Computed values

Calculations on CaAuZn2Si (space group I4mm) with DFT (r2SCAN) yield a formation energy of -0.49 eV atom⁻¹.